DFT results

reaction Al(dmap)(CH3)* → Al(dmap)* + CH3* on Al-terminated θ-CuAl2(001), dmap: 1-dimethylamino-2-propoxide; rev-vdW-DF2 (remark: this method puts whole depositions too far uphill); energy of reaction with all species adsorbed separately 0.27 eV
bare Pt(111), reaction EtOH → C2H5O* + H* (by C-H scission; EtOH = ethanol), 1.07 nm² cell; optB88-vdW//r2SCAN+rVV10 (remark: not checked against measurements; its electronic state is in doubt); reaction energy before product desorption, relative to the separated reactants, with the surface annealed -0.92 eV
dissociation of adsorbed BCl into adsorbed B and Cl on Rh(211); r2SCAN+rVV10//rev-vdW-DF2 (remark: not checked against measurements; the slab's lower magnetic state isn't used); energy of reaction with all species adsorbed separately -0.72 eV
the reaction CH3CH2CH2CH3* → CH3CH2CH2CH2* + H* on Al-terminated Al3Ti(110); optB88-vdW//rev-vdW-DF2 (remark: not checked against measurements); energy of reaction with all species adsorbed separately 0.54 eV
the reaction HCOOH* → COOH* + H* on Co(0001); r2SCAN+rVV10//rev-vdW-DF2 (remark: not checked against measurements); energy of reaction with all species adsorbed separately -0.53 eV
the reaction Al(CH3CH(CH2)CH3)F2* → AlF2* + CH3CH(CH2)CH3* on Al/Co-terminated CoAl(110); r2SCAN+rVV10//rev-vdW-DF2 (remark: this method puts whole depositions too far uphill; the slab's lower magnetic state isn't used); energy of reaction with all species adsorbed separately -0.35 eV
Si0.5Ge0.5(100)-(2×1), with one H on each dimer atom, reaction Ge-H* + SiMe3(NMe2) → Ge-SiMe3* + HNMe2 (SiMe3(NMe2) = (dimethylamino)trimethylsilane), 1.22 nm² cell; r2SCAN+rVV10 (remark: not checked against measurements; one random arrangement of the alloy); reaction energy from the separated reactants to the adsorbed products -0.39 eV; E(separated products) − E(separated reactants) -0.07 eV; desorption energy of the gaseous by-product 0.31 eV
otherwise H-covered Si(001)-2×1 with rebonded SB steps, reaction SbH3(g) → SbH2* + H* (dissociative adsorption) at two neighbouring rebonded atoms at a step's foot (bare Si and bare Si), 4.73 nm² cell; ωB97M-V//r2SCAN+rVV10 (remark: not checked against measurements); energy of the product relative to the separated reactants -3.21 eV
the reaction CH3O* → HCHO* + H* on Mo(321); optB88-vdW//rev-vdW-DF2 (remark: not checked against measurements); energy of reaction with all species adsorbed separately -0.03 eV
non-crystalline TiO₂ with 4.1 surface OH groups per square nanometer, reaction Mo(MeCp)(CO)2(NO) → Mo(MeCp)(CO)(NO)* + CO (Mo(MeCp)(CO)2(NO) = dicarbonyl(methylcyclopentadienyl)(nitrosyl)molybdenum), surface cell area 1.46 nm²; HSE06-D3(BJ)//r2SCAN+rVV10 (remark: not checked against measurements; one patch of a glass that a learned potential made); reaction energy from the separated reactants to the adsorbed products 0.09 eV; E(separated products) − E(separated reactants) 0.23 eV; reaction energy from the separated reactants to the separated products, with the surface annealed 0.07 eV; desorption energy of the gaseous by-product 0.14 eV
HfAl₂O₅ (amorphous), reaction Hf-O + HF → Hf-F + H-O of one molecule with one Hf-O bond, average of 3 typical bonds; r2SCAN on r2SCAN+rVV10 geometries (remark: the same calculation in r2SCAN+rVV10 missed its lab check on reaction energies; a learned potential made the glass; the search is unsure in glasses with a metal; many such bonds gave no path); reaction energy ΔE referenced to the isolated molecule and the bare glass, negative if favorable -0.17 eV
splitting of Mo(OH)Cl₄* into MoCl₄* and OH* on the tetragonal MoSi₂(112) surface with silicon as the outermost layer; r2SCAN+rVV10//rev-vdW-DF2 (remark: this method puts whole depositions too far uphill); energy of reaction with all species adsorbed separately -0.34 eV